Computed values

| Compound | Symmetry | System | Method | Remark | Result |
|---|---|---|---|---|---|
| monoclinic Si5C7 | No. 8 | (010) in-plane biaxial strain of -0.5% | DFT-PBEsol | - | near-Fermi-level density of states (DOS, window half-width ≈ 0.4 eV) 0.094 states/eV per atom; E_strain 0.698 meV/atom; average in-plane normal stress (+ tensile, − compressive) -2.244 GPa |
| trigonal TaSiC2 | No. 156 | ordered, space group P3m1, 12% unlike pairs | DFT-PBEsol | doubtful: the average over energy may be far from the value at the Fermi level itself, and can even change the other way | near-Fermi-level density of states (DOS, window half-width ≈ 0.4 eV) 0.224 states/eV per atom |
| trigonal NaLiFe4O6 | No. 164 | - | DFT-PBE | - | near-Fermi-level density of states (DOS, window half-width ≈ 0.4 eV) 0.589 states/eV per atom; spin polarization around the Fermi energy -60.84 %; highest spin magnetic moment among all atomic sites 3.834 μ_B |
| rhombohedral Cu6MnO8 | No. 166 | in the unit cell of Ni6MnO8 | DFT-PBE | - | near-Fermi-level density of states (DOS, window half-width ≈ 0.4 eV) 0.524 states/eV per atom; spin polarization around the Fermi energy -0.27 % |